Computed values

When Mn2AuI8 [C2/m] is calculated with r2SCAN+U+rVV10, the Mn magnetic moment is 4.44 μB.
When Ca2GeP2 [Cmc21] is calculated with HSE06, the calculated bandgap is 0.66 eV.
When C10H10AuN2O2S8 [P21/c] is calculated with r2SCAN+rVV10, the N 2p orbital occupancy per atom is 3.0, the occupied N 2p band centre relative to EF is -7.19 eV, the H 1s orbital occupancy per atom is 0.6, the occupied H 1s band centre relative to EF is -6.16 eV, the Au 5d orbital occupancy per atom is 9.1 and the occupied Au 5d band centre relative to EF is -5.49 eV.
When Y3InO [P63/mmc] is calculated with r2SCAN, the free-carrier plasma energy without interband screening is 2.72 eV, the unscreened plasma energy (minimum over polarisation directions) is 2.51 eV, the energy of the lowest plasmon mode is 9.34 eV, the solar-weighted absorptance of an optically thick sample is 51 %, the daylight transmittance of a 10 nm film is 37 % and the spectral width of the hyperbolic regime is 0.00 eV.
When CeZr2GeO8 [I-42m] is calculated with r2SCAN shifted to the HSE06 gap, the n∞ is 2.16, the high-frequency dielectric constant is 4.65, the n(589 nm) is 2.23, the zero-frequency electronic birefringence Δn(0) is 0.045, the birefringence at 589 nm is 0.041 and the V-number is 19.
When YFe2Al2C [P4/mmm] is calculated with r2SCAN, the mean atomic volume is 14.2 A^3/atom.
When AgIrF5 [C2/c] is calculated with r2SCAN, the splitting between the top valence band and the next same-spin band is 0.00 eV.
When NbV2Pd9 [P4/mmm] is calculated with r2SCAN, the mean Bader charge on niobium atoms is 1.53 e, the mean Bader charge on vanadium atoms is 1.24 e and the mean Bader charge on palladium atoms is -0.45 e.
When Ti2ZnGe3 [Amm2] is calculated with r2SCAN, the Ti 3d orbital occupancy per atom is 3.1, the occupied Ti 3d band centre relative to EF is -1.81 eV, the Zn 3d orbital occupancy per atom is 9.9, the occupied Zn 3d band centre relative to EF is -7.44 eV, the Ge 4s orbital occupancy per atom is 1.5 and the occupied Ge 4s band centre relative to EF is -8.73 eV.
When HfVAt6 [P-31m] is calculated with r2SCAN+rVV10, the splitting between the top valence band and the next same-spin band is 0.00 eV.
When RaAlSi4O3N5 [Cmc21] is calculated with r2SCAN, the E_hull is 43 meV/atom, the cohesive energy (E_coh) is 6.01 eV per atom, the density is 4.39 g/cm³ and the formation energy E_f calculated with spin–orbit coupling (SOC) is -1.999 eV per atom.
We ran r2SCAN+U shifted to the HSE06 gap on CuGaCrO4 [P4122] and found that its n∞ is 2.31, its high-frequency dielectric constant is 5.35, its n(589 nm) is 2.71, its zero-frequency electronic birefringence Δn(0) is 0.039, its birefringence at 589 nm is 0.049 and its direct absorption onset at α = 1 μm⁻¹ is 2.36 eV.
When Mn3FeP4 [Pm] is calculated with r2SCAN, the volume dependence of the magnetic moment, ∂ln m/∂ln V is 2.45 and the K is 126 GPa.
When PbPa2Se6 [P-31m] is calculated with r2SCAN+rVV10, the ab-plane effective electron mass is 15 m₀ and the electron effective mass along [001] is 13 m₀.
When YNi4Ga8 [I4/mmm] is calculated with r2SCAN, the elastic modulus c11 is 237 GPa, the elastic modulus c12 is 93.0 GPa, the elastic modulus c13 is 74.3 GPa, the elastic modulus c33 is 227 GPa, the elastic modulus c44 is 64.6 GPa and the elastic modulus c66 is 68.9 GPa.
We ran r2SCAN on Pt12CuIn3 [P4/mmm] and found that its CIE L* is 84, its CIELAB a* is 0.00, its CIELAB yellow-blue coordinate b* is 4 and its C* (CIELAB color) is 4.
When cubic magnesium arsenide [Ia-3] is calculated with r2SCAN, the band gap pressure coefficient is -14.9 meV/GPa, the calculated volume deformation potential of the band gap aV is 0.81 eV, the calculated hydrostatic deformation potential of the lowest direct gap (dE/d ln V) is 0.81 eV and the K is 54.6 GPa.
We ran r2SCAN on Fe14ZnAl [P4/mmm] and found that its volume dependence of the magnetic moment, ∂ln m/∂ln V is 0.61 and its K is 165 GPa.
When Co2ZnAl [P4/mmm] is calculated with r2SCAN, the mean Bader charge on cobalt atoms is -1.06 e, the mean Bader charge on zinc atoms is 0.13 e and the mean Bader charge on aluminum atoms is 1.99 e.
We ran r2SCAN+rVV10 on Na2TlBiI6 [R3] and found that its E_hull is 36 meV/atom, its cohesive energy (E_coh) is 2.49 eV per atom, its density is 4.98 g/cm³ and its formation energy E_f calculated with spin–orbit coupling (SOC) is -0.851 eV per atom.
We ran r2SCAN on trinickel silicide [P63/mmc] (remark: metallic, and in good metals electrons carry most of the heat) and found that its Pugh ratio (K/G) is 3.04, its P-wave velocity VP is 6.51 km s⁻¹, its vt is 3.11 km s⁻¹, its mean acoustic wave velocity is 3.50 km s⁻¹, its Debye temperature (ΘD) is 477 K and its minimum lattice thermal conductivity is 1.5 W m-1 K-1.
When SrZn2N2 [P-3m1] is calculated with r2SCAN, the elastic modulus c11 is 225 GPa, the elastic modulus c12 is 55.8 GPa, the elastic modulus c13 is 75.2 GPa, the elastic modulus c33 is 238 GPa, the elastic modulus c44 is 86.1 GPa and the elastic modulus c14 is -6.8 GPa.
We ran r2SCAN on SrNi2Rh3 [P6/mmm] and found that its size of the Ni NMR quadrupolar coupling CQ is 3.17 MHz, its highest NQR transition frequency for Ni is 1.59 MHz, its Vzz(Rh) is 3.45 ×10²¹ V/m² and its rhodium electric field gradient (EFG) asymmetry parameter is 0.26.
When Ba2MgGa3 [Cm] is calculated with r2SCAN, the mean Bader charge on barium atoms is 1.09 e, the mean Bader charge on magnesium atoms is 1.15 e and the mean Bader charge on gallium atoms is -1.11 e.
When Mn3F10 [P-1] is calculated with r2SCAN+U, the splitting between the top valence band and the next same-spin band is 1.37 eV.
We ran r2SCAN+rVV10 on Ge3SbSe6 [P21/m] and found that its Ge 4s orbital occupancy per atom is 1.6, its occupied Ge 4s band centre relative to EF is -7.94 eV, its Ge 4p orbital occupancy per atom is 2.1, its Sb 5s orbital occupancy per atom is 1.9, its occupied Sb 5s band centre relative to EF is -8.94 eV and its Sb 5p orbital occupancy per atom is 2.6.
When PdAu3Zn [P-1] is calculated with r2SCAN, the size of the Zn NMR quadrupolar coupling CQ is 4.93 MHz and the highest NQR transition frequency for Zn is 1.46 MHz.
When BaNp6F25 [R-3m] is calculated with r2SCAN+U, the ρλ along the worst axis is 262 ×10⁻¹⁶ Ω m² and the transport spin polarisation is 100 %.
When Rb3PuO4(OH)2·H2O [P21/c] is calculated with r2SCAN, the Pu magnetic moment is 0.96 μB.
When Ti2CrPt9 [P4/mmm] is calculated with r2SCAN, the calculated bandgap is 0.00 eV.
We ran r2SCAN+rVV10 on Rb2NpPuS4 [P2/m] and found that its m*_DOS (electrons) is 6.2 m₀, its NC (300 K) is 3.8e+20 per cm³, its energy of the next same-spin conduction band above the lowest conduction band is 0.10 eV, its ΔE from CBM to opposite-spin CBM is 0.80 eV, its hole effective mass is 1.0 m₀ and its mh* (DOS) is 1.4 m₀.
We ran r2SCAN on Ni3Pd [I4/mmm] and found that its volume dependence of the magnetic moment, ∂ln m/∂ln V is 0.55 and its K is 205 GPa.